Computed values

Calculations on Cr1 Hf4 Si1 in P4/mcc with DFT (PBE) yield a net magnetic moment of 0.00 μB per atom.
With rSCAN, we obtain for an atomically thin sheet of Br6 Cr1 Fe1 (biaxial strain ε$_{∥}$ = -1.6%) (remark: not the ground state) a net magnetic moment of 1.00 μB per atom.
Calculations on Fe1 Ni2 Pd1 in R3m (-3% axial strain in the [0001] direction) with WC yield a net magnetic moment of 1.09 μB per atom.
With DFT (r2SCAN), we obtain for Cu1 Gd2 O4 in I4/mmm (under biaxial strain of +3% in the (001) plane) a net magnetic moment of 2.02 μB per atom.
With WC, we obtain for antiperovskite MnFe$_{3}$N (ε = -3% along [110], all other strain components zero) a net magnetic moment of 0.91 μB per atom.
With AM05, we obtain for Ba1 O6 Ru2 Sr1 in Fm$\bar{3}$m ((001)-plane biaxial strain: -4.5%, cell clamped out of plane) (remark: doubtful) a net magnetic moment of 0.00 μB per atom.
With DFT (PBE), we obtain for Li2MnFeO4 in P2 (-1.5% biaxial strain in the (001) plane, other dimensions held) a net magnetic moment of 0.00 μB per atom.
Calculations on MnSi2O5 in C2/c (spins ferromagnetic) with DFT (PBEsol) yield a net magnetic moment of 0.62 μB per atom.
With hybrid DFT (HSE06), we obtain for F3 Fe1 K1 in P4/mmm (under 1.5 GPa pressure) a net magnetic moment of 0.00 μB per atom.
With PBE+U, we obtain for Mn1 O4 Tl1 Y1 in P4/nmm a net magnetic moment of 0.43 μB per atom.
With DFT-LDA, we obtain for rock-salt ErSb in Fm$\bar{3}$m (under biaxial strain of +2% in the (111) plane) a net magnetic moment of 1.31 μB per atom.
Calculations on Mo3 Re1 S4 Se4 in P$\bar{6}$m2 ((0001)-plane biaxial strain: +2%, cell clamped out of plane) with PBE+D3(BJ) yield a net magnetic moment of 0.02 μB per atom.
With DFT (PBE), we obtain for Ag2 Mn1 Sn2 in Imma a net magnetic moment of 0.00 μB per atom.
With DFT (PBE), we obtain for beta-LiVAsO5 (+0.75% strain applied along the [100] axis) a net magnetic moment of 0.12 μB per atom.
Calculations on Fe2 Mn2 Ni5 Pt1 in P4mm (-0.5% axial strain in the [001] direction) with DFT (PBE) yield a net magnetic moment of 1.60 μB per atom.
With PBE+D3(BJ), we obtain for Mo1 S1 Se3 V1 in P3m1 ((0001)-plane biaxial strain: +2%, cell clamped out of plane) a net magnetic moment of 0.13 μB per atom.
Calculations on Mn1 Te1 in P6$_{3}$/mmc (under biaxial strain of +1.2% in the (0001) plane) with TPSS yield a net magnetic moment of 0.00 μB per atom.
With hybrid DFT (HSE06), we obtain for Nb3 O8 V1 in Cmmm (-2% axial strain in the [010] direction) (remark: not the ground state) a net magnetic moment of 0.33 μB per atom.
Calculations on Cr1 Ga4 in C2/m (under biaxial strain of -2% in the (001) plane) with DFT (PBEsol) yield a net magnetic moment of 0.00 μB per atom.
With DFT (PBE), we obtain for Mn3 P2 Pt3 Sb1 in P$\bar{6}$ (using the Mn$_{3}$Ni$_{3}$SbP$_{2}$ cell parameters) a net magnetic moment of 0.77 μB per atom.
Calculations on Rb2NiP2 in Cmcm with DFT (PBE) yield a net magnetic moment of 0.00 μB per atom.
With DFT (r2SCAN), we obtain for In1 O10 Sr5 V2 in I4/mmm a net magnetic moment of 0.16 μB per atom.
With DFT (r2SCAN), we obtain for Co1 Fe2 Mn1 in P2/m (under biaxial strain of +2% in the (001) plane) a net magnetic moment of 2.62 μB per atom.
Calculations on K1 Ni2 O4 Rb3 in Amm2 with WC yield a net magnetic moment of 0.40 μB per atom.